First-principles data

gaseous Si(OMe)3(OCH2CF3)⁺, doublet, cation of: trimethoxy(2,2,2-trifluoroethoxy)silane / ωB97X-D3(BJ) / highest Hirshfeld spin population on one methoxo ligand: 0.86 / Hirshfeld spin population on the 2,2,2-trifluoroethoxo ligand: 0.00